When gaseous C2F3⁺ (triplet, cation of: trifluorovinyl radical) is calculated with ωB97X-D3(BJ) (remark: a ground state's spin is unsure), the shortest C–F bond length is 1.245 Å, the largest carbon–fluorine bond length is 1.257 Å and the C–C interatomic distance is 1.415 Å.
When gaseous C2F5COF (name: pentafluoropropionyl fluoride) is calculated with ωB97X-D3(BJ), the shortest C–F bond length is 1.336 Å, the largest carbon–fluorine bond length is 1.347 Å, the r$_{min}$(C–C bond) is 1.546 Å, the C-C bond length (max.) is 1.554 Å and the r(C–O) is 1.174 Å.